First-principles data

MoZr2Si2 (P4/mbm) / r2SCAN / volume 17.1 Å^3/atom
AlZrSc2Si (P4/mmm) / PET-OMAD-S (machine-learned potential) / volume 23.4 Å^3/atom
MgCdZnTe3 (C2) / PBEsol / volume 31.8 Å^3/atom
Sn2Zn2As2PSb (P1) / PBEsol / volume 25.7 Å^3/atom